Computed values

DFT (r2SCAN) gives Ge1 Pd1 Pt1 Si1 (Cm, monoclinic) (remark: doubtful: it includes the strain energy of another functional's geometry) a mixing energy relative to Pd₂GeSi and Pt₂GeSi in the Cm structure of -17.51 meV per atom.